DFT results

Compound & System & Functional & Remark & Bader partial charge on the reacting Ge atom in the transition-state structure [e] \\
\hline
amorphous Al$_2$O$_3$ with 7.2 OH per 100 Å² of surface & reaction O-H* + GeH4 → O-GeH3* + H2, 1.11 nm² cell & r2SCAN+rVV10 & one patch of a glass that a learned potential made; other bonds change too; the slab has a lower form & 1.60 \\